First-principles data

Compound  Symmetry  System  Functional  Result
Lu2ZrO5  C2/m  (40-1) surface  r2SCAN  surface energy per unit area 0.8 J/m²
CaIn4Pd  Cmcm, orthorhombic  -  r2SCAN  product λ⟨ω²⟩ of EPC constant and mean square phonon frequency 49.3 meV²; logarithmic moment ω_log of the Eliashberg spectral function at the r2SCAN level, after any spin-orbit correction 9.2 meV
Ti2VO4  C2/m  temperature: 300  Boltzmann equation in r2SCAN+U  mode-averaged phonon linewidth normalized by frequency at 300 K in r2SCAN with a Hubbard U correction 0.9 %; off-diagonal share of the phonon thermal conductivity at 300 K in an r2SCAN+U BTE calculation 1.34 %
C2Sc2Ta  C2/c, monoclinic  -  r2SCAN  K0 149 GPa
C3Sc4  I-43d, cubic  temperature: 900, carriers: holes, doping: 19  AMSET, without screening, in r2SCAN with spin-orbit coupling  hole mobility at 900 K (AMSET) 78 cm² V⁻¹ s⁻¹; S (AMSET, p = 10¹⁹ cm⁻³, T = 900 K) 339 uV/K; maximum p-type power factor at 900 K from AMSET 29.1 μW/(cm K²)
MgMnTi2O6  R3  -  r2SCAN  total magnetic moment per atom 0.0 μB/atom
thorium oxysulfide (ThOS)  P4/nmm, tetragonal  -  r2SCAN  lattice thermal conductivity along the most conductive direction at 300 K (BTE, r2SCAN) 11.79 W/(m K)
Ta2Ni3S8  Pbam  -  r2SCAN+rVV10  calculated density 5.59 g cm⁻³; signed distance to the hull of all other phases (positive above) -30 meV/atom; atomization energy per atom 5.18 eV per atom